First-principles data

crystal	system	functional	remark	Gibbs energy of the product complex relative to the separated reactants (25 °C) [kJ/mol]
aqueous cleavage of the Ge-Ge bond of Ge(OH)2-Ge on an edge of a ten-atom cage cut from germanium and capped with H, as on a (100) face (a cluster model of germanium) by OH⁻	3 extra explicit H2O, [etchant] = 1 M, associative pathway	LC-ωPBE-D3(BJ)/SMD//B3LYP-D4	this method missed its lab check	21.7
breaking of the Si-O bond of Si(OH)₂F-OH by HF and H₃PO₄ together in aqueous medium	microsolvated by 3 additional H2O, c(preassociated etchant) = 1 mol/L, associative path	ωB97M-V/SMD//B3LYP-D4	this method missed its lab check	-1.0
aqueous cleavage of the Zn-O bond of Zn(OH)(H2O)2-OSn(OH)3 (a cluster model of an oxide of In, Ga, Zn or Sn, such as IGZO or ITO) by HF with H3O⁺	via initial addition of the incoming ligand to the metal, 1 M etchant as a preformed complex, 3 added explicit waters	ωB97M-V/SMD//B3LYP-D4	this method missed its lab check; includes the metal's uptake of water; the metal may hold too few waters; forms with a further bridge, which can be much lower, were left out	-155.4
aqueous-phase scission of the silicon–oxygen bond in SiF₃-OSi(OH)₃ (a molecular model for SiO₂) by the OH⁻ ion	1 extra explicit H2O, etchant concentration 1 mol/L, stepwise via adduct	DLPNO-CCSD(T)/CBS//B3LYP-D4 plus ωB97M-V/SMD solvation	this method missed its lab check; with so few waters the separated reactants lie too high, so the etchant seems too reactive	-103.5
Si-N bond scission by aqueous H₃PO₄ in SiF₃-NHSi(NH₂)₃ (a model cluster for Si3N4)	3 extra explicit H2O, [etchant] = 1 M, associative pathway	LC-ωPBE-D3(BJ)/SMD//B3LYP-D4	this method missed its lab check	-63.7
F⁻-induced Si-Ge bond rupture with NH₄⁺ present in the SiH₃-GeH₃ cluster model of SiGe in aqueous media	microsolvated by 3 additional H2O, c(preassociated etchant) = 1 mol/L, associative path	PBE0-D3(BJ)/SMD//B3LYP-D4	this method missed its lab check	-5.5
HF attack on a SiF₃-SnH₃ cluster representing SiGeSn with Si–Sn bond rupture in aqueous medium	3 extra explicit H2O, [etchant] = 1 M, associative pathway	ωB97M-V/C-PCM//B3LYP-D4	this method missed its lab check	-77.1
aqueous cleavage of the Zn-O bond of Zn(OH)(H2O)2-OGa(OH)2(H2O) (a cluster model of an oxide of In, Ga, Zn or Sn, such as IGZO or ITO) by water	+3 explicit H2O, pure H2O, hydrolysis	ωB97M-V/C-PCM//B3LYP-D4	this method missed its lab check; includes the metal's uptake of water; the metal may hold too few waters; forms with a further bridge, which can be much lower, were left out	1.2
the aqueous cleavage of the Si-Si bond of SiF3-SiF3 (a cluster model of silicon) by HF2⁻	3 further explicit waters, etchant at 1 mol/L, associative path	ωB97M-V/C-PCM//B3LYP-D4	this method missed its lab check	-193.8
the aqueous cleavage of the Si-Si bond of SiH3-SiH3 (a cluster model of silicon) by OH⁻	6 further explicit waters, etchant at 1 mol/L, associative path	PBE0-D3(BJ)/SMD//B3LYP-D4	this method missed its lab check	-61.3
the aqueous cleavage of the Si-C bond of SiF3-CH2NH2 (a cluster model of a low-k film, as made or after a plasma) by OH⁻	3 further explicit waters, etchant at 1 mol/L, associative path	ωB97M-V/C-PCM//B3LYP-D4	this method missed its lab check	-181.2
Ge–Ge bond rupture on HF₂⁻ attack in aqueous medium (germanium represented by the cluster Ge(GeH₃)(OH)₂–GeH₃)	4 extra explicit H2O, [etchant] = 1 M, associative pathway	PBE0-D3(BJ)/SMD//B3LYP-D4	this method missed its lab check	21.7